Computed values

DFT (PBEsol) run on zinc-blende InP (F-43m), interstitial Ni, neutral finished: separation between the nickel atom and each of its 3 nearest phosphorus atoms = 2.33 Å, force constant k of the Ni–P stretch (3 nearest P atoms) = 1.9 eV/Å², separation between the nickel atom and each of its 3 nearest indium atoms = 2.66 Å, force constant k of the Ni–In stretch (3 nearest In atoms) = 2.2 eV/Å²